Q: What does PET-OMat-S (machine-learned potential) give for rhombohedral ordered Si0.125Ge0.875N2 (space group R-3)?
A: The polycrystalline shear modulus in the Voigt-Reuss-Hill approximation is 235.1 GPa, the polycrystalline Young's modulus (Hill) is 536.4 GPa, the maximum zone-centre vibrational frequency of the computational cell is 970.8 cm^-1, the ΔH_mix relative to SiN2 (Pa-3) and GeN2 (Pa-3) is 11.02 meV/atom, the νH is 0.141 and the speed of sound (longitudinal, polycrystalline) is 9.646 km s⁻¹.

In the lab, RuAsSe (P21/c) shows a density of 8.11 g/cm³ (arsenopyrite type, 298 K, X-ray density).
Task: estimate the r²SCAN result for monoclinic RuAsSe (space group P21/c).
Answer: a 6.103 Å, b-axis lattice constant 6.088 Å, lattice parameter c 6.172 Å, D_calc 7.991 g/cm³, nearest-neighbor distance averaged over all atoms 2.448 Å and interaxial angle β in the conventional cell 112.5 deg

Task: estimate the HSE06 result for the (101) facet of tetragonal lanthanum tantalate (space group I41/a) (14.6 Å film).
Answer: theoretical lowest direct bandgap 5.253 eV

Task: estimate the PBEsol result for PdNiAuIn2 (space group P3m1).
Answer: elastic constant C33 258.1 GPa, elastic constant C44 30.93 GPa, νH 0.359, speed of sound (longitudinal, polycrystalline) 4.040 km s⁻¹, polycrystalline transverse sound velocity 1.896 km s⁻¹ and ΘD (elastic) 244.0 K

Task: estimate the PBEsol result for a neutral Se-site vacancy (V_{Se}) (next to 2 Ac, 3 Na and 1 Y) in monoclinic Na2AcYSe4 (space group P2/m) (32-atom cell, from the pure elements).
Answer: defect formation enthalpy ΔHf 4.3 eV

Q: What does LDA give for cubic ordered SnTe0.75Se0.25 (space group Pm-3m) (remark: doubtful: the cell and its end members may not have kept one structure)?
A: The ΔH_mix relative to SnTe (Fm-3m) and SnSe (Fm-3m) is 22.06 meV/atom.

Q: What does MACE-MPA-0 (machine-learned potential) give for tetragonal Zr5RuCo4 (space group P4/mmm)?
A: The lowest ω_opt(Γ) (< 0 if imaginary) is 39.17 cm^-1.

Task: estimate the r²SCAN result for the (11-20) facet of trigonal Cu2FeAlO4 (space group P-3m1) (4.2 Å film) (remark: doubtful: the cell's symmetry or starting geometry may have kept it from a lower structure).
Answer: γ_surf 1.3 J m-2